## (010)-oriented CuMn(PO$_4$)$_2$ surface (P2$_1$/m), top layer O, then O, CuMnP$_2$O$_4$ and 2 O, from the bulk band edges
DFT-HSE06 results
CBM depth below vacuum: 7.06 eV

## (10-1)-oriented WP$_3$O$_9$ surface (Cc), top layer P, then O, from the bulk band edges
r²SCAN+U results
CBM depth below vacuum: 1.73 eV